{"formula": "C", "sg": "Fd-3m", "case": "Ag on a lattice site, net spin 1 μB at charge +2 and 2 μB at charge +1", "xc": "HISS", "remark": "the spin is unsure", "configuration coordinate displacement ΔQ for the +2/+1 transition [amu^½ Å]": 1.30, "largest atomic displacement between the +2 and +1 charge states [angstrom]": 0.11}
{"formula": "oxygen interstitial close to the amorphous SiO2/amorphous InGaZnO4 interface", "case": "5.7 Å into the amorphous InGaZnO4 from interface 1, bonded to 1 In + 1 O + 1 Zn at charge +2, bonded to 2 Ga + 1 In + 1 Zn at charge -2", "xc": "hybrid DFT (HSE06)", "remark": "one site in one model; a metastable level; not converged with the cell's size; an unsure charge correction; its depth differs with its charge; this method missed its lab check; includes rebonding", "configuration coordinate displacement ΔQ for the +2/+1 transition [amu^½ Å]": 21.5}
{"formula": "sapphire (Al2O3)", "case": "oxygen divacancy, net spin 1 μB at charge +3 and 0 μB at charge +2", "xc": "hybrid DFT (HSE06)", "remark": "one charge is never the lowest (negative U); the pair isn't bound at some charges", "configuration coordinate displacement ΔQ for the +3/+2 transition [amu^½ Å]": 1.84, "largest atomic displacement between the +3 and +2 charge states [angstrom]": 0.19}
{"formula": "HfZrO4", "sg": "Pc", "case": "complex formed by H in an interstitial position and a Mg-for-Hf substitution, net spin 1 μB at charge +2 and 0 μB at charge +1, in a metastable form at charge +1", "xc": "HISS", "configuration coordinate displacement ΔQ for the +2/+1 transition [amu^½ Å]": 3.13, "largest atomic displacement between the +2 and +1 charge states [angstrom]": 0.27}
{"formula": "wurtzite ZnO", "sg": "P63mc", "case": "Ag on Zn's site next to a vacancy of Zn, net spin 1 μB at charge 0 and 0 μB at charge -1", "xc": "hybrid DFT (HSE06)", "configuration coordinate displacement ΔQ for the 0/-1 transition [amu^½ Å]": 2.41, "largest atomic displacement between the 0 and -1 charge states [angstrom]": 0.14}
{"formula": "Si on C's site near the interface of Al2O3 on 4H-SiC(0001)", "case": "0.5 Å into the 4H-SiC from interface 2, the C face, (000-1), of 4H-SiC against Al2O3, at a site bonded to 1 O + 3 Si", "xc": "hybrid DFT (HSE06)", "remark": "one site in one model; involves a charge that breaks a bond of the interface's own; this method missed its lab check; includes rebonding", "configuration coordinate displacement ΔQ for the 0/-2 transition [amu^½ Å]": 12.7}
{"formula": "MgO", "sg": "Fm-3m", "case": "Ge on Mg's site, net spin 1 μB at charge +1 and 0 μB at charge 0", "xc": "DFT (r2SCAN)", "remark": "one charge is never the lowest (negative U)", "configuration coordinate displacement ΔQ for the +1/0 transition [amu^½ Å]": 1.37, "largest atomic displacement between the +1 and 0 charge states [angstrom]": 0.13}
{"formula": "sinoite (Si2N2O)", "case": "Cu-for-Si substitution, net spin 1 μB at charge -2 and 0 μB at charge -3", "xc": "hybrid DFT (HSE06)", "configuration coordinate displacement ΔQ for the -2/-3 transition [amu^½ Å]": 2.20, "largest atomic displacement between the -2 and -3 charge states [angstrom]": 0.25}
{"formula": "GaN", "case": "complex formed by a Zn-for-Ga substitution and a Cd-for-Ga substitution, net spin 2 μB at charge 0 and 1 μB at charge -1", "xc": "DD-r2SCAN", "configuration coordinate displacement ΔQ for the 0/-1 transition [amu^½ Å]": 1.50, "largest atomic displacement between the 0 and -1 charge states [angstrom]": 0.09}
{"formula": "As vacancy near the Al2O3/Ga-terminated GaAs(001) interface", "case": "7.6 Å into the GaAs from interface 1, the upper cation-terminated (001) face of GaAs against Al2O3, at a site bonded to 4 Ga", "xc": "hybrid DFT (HSE06)", "remark": "one site in one model; one charge is only metastable; this method missed its lab check", "configuration coordinate displacement ΔQ for the +3/+1 transition [amu^½ Å]": 14.1}
{"formula": "beta-Si3N4", "sg": "P63/m", "case": "complex formed by a P-for-Si substitution and a P-for-Si substitution, net spin 0 μB at charge 0 and 1 μB at charge -1", "xc": "HISS", "remark": "it has rearranged away from the named sites; one charge is never the lowest (negative U)", "configuration coordinate displacement ΔQ for the 0/-1 transition [amu^½ Å]": 3.01, "largest atomic displacement between the 0 and -1 charge states [angstrom]": 0.44}
{"formula": "rutile TiO2", "sg": "P42/mnm", "case": "Pt-for-Ti substitution, net spin 0 μB at charge 0 and 1 μB at charge -1", "xc": "DFT (r2SCAN)", "remark": "depends on the cell's size", "configuration coordinate displacement ΔQ for the 0/-1 transition [amu^½ Å]": 1.17, "largest atomic displacement between the 0 and -1 charge states [angstrom]": 0.05}
{"formula": "monoclinic HfO2", "sg": "P21/c", "case": "Ca on Hf's site next to a vacancy of O, on the O site with 3 Hf neighbours at a mean 2.08 Å, net spin 1 μB at charge -1 and 0 μB at charge -2, in a metastable form at charge -2", "xc": "DD-r2SCAN", "configuration coordinate displacement ΔQ for the -1/-2 transition [amu^½ Å]": 2.67, "largest atomic displacement between the -1 and -2 charge states [angstrom]": 0.13}
{"formula": "O_i close to the Si(001)–Si2N2O boundary", "case": "4.4 Å into the amorphous Si2N2O from interface 1, bonded to 2 Si at charge 0, bonded to 3 Si at charge -2", "xc": "hybrid DFT (HSE06)", "remark": "one site in one model; one charge is only metastable; includes a wider rearrangement of the stack; this method missed its lab check; includes rebonding", "configuration coordinate displacement ΔQ for the 0/-1 transition [amu^½ Å]": 14.3}
{"formula": "diamond cubic Si", "sg": "Fd-3m", "case": "Ge on Si's site next to N on Si's site, net spin 0 μB at charge +1 and 1 μB at charge 0", "xc": "DFT (r2SCAN)", "configuration coordinate displacement ΔQ for the +1/0 transition [amu^½ Å]": 3.67, "largest atomic displacement between the +1 and 0 charge states [angstrom]": 0.44}
{"formula": "near-interface Ga vacancy, Al2O3 on As-terminated (001) In0.5Ga0.5As", "case": "2.4 Å into the In0.5Ga0.5As from interface 2, the lower As-terminated (001) face of In0.5Ga0.5As against Al2O3, at a site bonded to 4 As", "xc": "hybrid DFT (HSE06)", "remark": "one site in one model; one charge is only metastable; the defect moves or rebonds away from this site; not converged with the cell's size; this method missed its lab check; includes rebonding", "configuration coordinate displacement ΔQ for the +3/+1 transition [amu^½ Å]": 33.0}
{"formula": "4H-SiC", "case": "complex formed by a Si-site vacancy and an Al-for-Si substitution, on the hexagonal site of Si and the quasi-cubic site of Si, net spin 3 μB at charge -2 and 2 μB at charge -3", "xc": "DFT (r2SCAN)", "remark": "the spin is unsure; the pair isn't bound at some charges", "configuration coordinate displacement ΔQ for the -2/-3 transition [amu^½ Å]": 0.72, "largest atomic displacement between the -2 and -3 charge states [angstrom]": 0.06}
{"formula": "2H-WS2", "case": "C-for-S substitution, net spin 1 μB at charge -1 and 0 μB at charge -2", "xc": "HISS", "remark": "an unsure charge correction", "configuration coordinate displacement ΔQ for the -1/-2 transition [amu^½ Å]": 1.60, "largest atomic displacement between the -1 and -2 charge states [angstrom]": 0.06}
{"formula": "near-interface Si vacancy at SiO2 on Si(001) (model 3)", "case": "0.5 Å into the Si from interface 1, at a site bonded to 4 Si", "xc": "hybrid DFT (HSE06)", "remark": "one site in one model; one charge is only metastable; includes a wider rearrangement of the stack; its rebonding leaves an atom further out short of a bond; this method missed its lab check; includes rebonding", "configuration coordinate displacement ΔQ for the 0/-2 transition [amu^½ Å]": 17.6}
{"formula": "sphalerite (ZnS)", "case": "S-site vacancy, net spin 1 μB at charge -1 and 0 μB at charge -2", "xc": "hybrid DFT (HSE06)", "configuration coordinate displacement ΔQ for the -1/-2 transition [amu^½ Å]": 3.61, "largest atomic displacement between the -1 and -2 charge states [angstrom]": 0.20}
{"formula": "oxygen interstitial close to the amorphous HfO2/amorphous InGa3Zn2O8 interface", "case": "0.1 Å into the amorphous HfO2 from interface 2, bonded to 1 In + 2 O at charge +2, bonded to 2 Ga + 1 In + 1 Zn at charge -2", "xc": "hybrid DFT (HSE06)", "remark": "one site in one model; the glass itself may hold the carrier; the defect moves or rebonds away from this site; this method missed its lab check; includes rebonding", "configuration coordinate displacement ΔQ for the 0/-2 transition [amu^½ Å]": 23.1}
{"formula": "C vacancy near the interface of SiO2 on the polar faces of 4H-SiC (model 3)", "case": "1.2 Å into the 4H-SiC from interface 1, the Si face, (0001), of 4H-SiC against SiO2, at a site bonded to 4 Si", "xc": "hybrid DFT (HSE06)", "remark": "one site in one model; the defect moves or rebonds away from this site; this method missed its lab check; includes rebonding", "configuration coordinate displacement ΔQ for the +2/0 transition [amu^½ Å]": 10.6}
{"formula": "near-interface Si vacancy in Si3N4/Si(111)", "case": "3.7 Å into the Si from interface 1, at a site bonded to 4 Si", "xc": "hybrid DFT (HSE06)", "remark": "one site in one model; one charge is only metastable; the defect moves or rebonds away from this site; this method missed its lab check; includes rebonding", "configuration coordinate displacement ΔQ for the +2/0 transition [amu^½ Å]": 7.8}
{"formula": "interstitial B near the interface of HfO2/SiO2 on Si(001) (model 2)", "case": "0.0 Å into the amorphous SiO2 from interface 3, the second interface of SiO2 with HfO2, bonded to 2 O at charge +3, bonded to 2 Hf + 1 O at charge -1", "xc": "hybrid DFT (HSE06)", "remark": "one site in one model; a metastable level; includes a wider rearrangement of the stack; not converged with the cell's size; its depth differs with its charge; this method missed its lab check; includes rebonding", "configuration coordinate displacement ΔQ for the +3/+2 transition [amu^½ Å]": 16.2}